Calculated properties

| crystal | symmetry | theory | net magnetic moment [μB/atom] |
|---|---|---|---|
| NiSnF4 | C2 | r²SCAN+U+rVV10 | 0.00 |
| Ba$_{2}$La$_{4}$CuPtO$_{10}$ | Cmmm | r²SCAN+U | 0.06 |
| Cr$_{2}$Rh$_{3}$Ir$_{4}$ | C2/m | r2SCAN | 0.00 |
| Ni7(TeO3)6Cl2 | R-3 | r²SCAN+U | 0.00 |
| RhPd$_{2}$Cu | R3m | r2SCAN | 0.39 |
| CuMoTeO6 | P-421m | r²SCAN+rVV10 | 0.11 |
| Cs3(SeO4)2 | C2 | r2SCAN | 0.08 |
| MnSeO3 | Pnma | r²SCAN+U | 0.00 |
| K$_{3}$Cr(O$_{2}$)$_{4}$ | I$\bar{4}$2m | r2SCAN | 0.08 |
| HgPu$_{2}$Br$_{6}$ | C2/m | r²SCAN+rVV10 | 0.00 |
| Ag$_{3}$FeF$_{7}$ | Cm | r²SCAN+U | 0.36 |
| CsGdZnTe$_{3}$ | Cmcm | r²SCAN+rVV10 | 0.00 |
| CrAu6Al2 | Fmmm | r2SCAN | 0.00 |
| Lu$_{2}$PuO$_{6}$ | Immm | r²SCAN+U | 0.00 |
| SrLaPd | C2/m | r2SCAN | 0.00 |
| TiTaFe$_{2}$Ir$_{2}$Al$_{2}$ | P$\bar{4}$m2 | r2SCAN | 0.00 |